crystal	symmetry	method	remark	electron effective mass [m_0]
triclinic MgZn3Ge4As8	P1	PBEsol	doubtful: the gap is so narrow that the bands may be inverted	0.03
orthorhombic Zn2OS	Pmmn	HISS	-	0.58
Li2ZnSnS2Se2	C2	PBEsol	-	0.20
Ba7SrO8	P-6m2	PBEsol	-	0.56
tetragonal KAg2PO4	I-42m	HSE06	-	0.43
TaRuP	F-43m	LDA	-	0.28
Sr3Y2O6	I4/mmm	r²SCAN	-	0.41
tetragonal K4H3F	I4/mmm	r2SCAN+D3(BJ)	-	0.79
Ge4RuP4	P1	vdW-DF2	doubtful	0.26
rhombohedral zinc gallium oxide Zn2Ga2O5	R3m	HSE06	-	0.26
monoclinic Sb4SSeTe4	Cm	mTASK	-	0.18
tetragonal cesium tetrachloropalladate(II)	P4/mmm	PBEsol	doubtful	1.40
orthorhombic Al3NP2	Imm2	PBEsol	doubtful: the gap is so narrow that the bands may be inverted	0.34
tetragonal KAcSnPbSe4	I-4m2	optB86b-vdW	-	0.13
orthorhombic La2S2Se	Immm	PBEsol	-	0.72
LiMgN3O6	R3m	LDA	-	2.72
tetragonal gallium indium arsenide Ga4InAs5	I-4m2	r²SCAN	-	0.04
cubic SrHfIrAl intermetallic	F-43m	OFR2	-	0.77
rhombohedral sodium lanthanum telluride NaLaTe2	R-3m	PBEsol	-	0.47
rhombohedral barium hafnium selenide BaHfSe3	R-3c	r²SCAN	doubtful	0.32
monoclinic yttrium gallium nitride Y4GaN5	C2/m	r²SCAN	-	0.30
monoclinic SiSTe	P21/c	HSE06+D3(BJ)	-	0.49
tetragonal lutetium chromium oxide Lu2CrO6	I-42m	r2SCAN+rVV10	-	1.50
rhombohedral Bi3SbSe3Te3	R3m	r2SCAN+rVV10	-	0.18